Computed values

La2PdSn (space group P4/mmm); PET-OMAD-S (machine-learned potential) (remark: doubtful: the cell and its end members may not have kept one structure); energy of mixing from Pd3Sn and La3Sn in the Pm-3m structure -224.8 meV/atom